Computed values

r2SCAN's bands with HSE06's correction to the gap (with spin-orbit coupling) gives Y2SiCl2 (space group R-3m) (temperature: 600, doping: 20) a calculated bandgap including spin-orbit coupling (negative if the bands overlap) of 0.32 eV.
r2SCAN's bands with HSE06's correction to the gap (with spin-orbit coupling) gives SrSiH6 (space group R-3m) (temperature: 300, doping: 19) a calculated bandgap including spin-orbit coupling (negative if the bands overlap) of 2.98 eV.
r²SCAN gives palladium dibromide (space group C2/c) (temperature: 600, doping: 21) a calculated bandgap including spin-orbit coupling (negative if the bands overlap) of 0.77 eV.
r2SCAN's bands with HSE06's correction to the gap (with spin-orbit coupling) gives RbLi3TiSe4 (space group P-43m) (temperature: 600, doping: 21) a calculated bandgap including spin-orbit coupling (negative if the bands overlap) of 3.34 eV.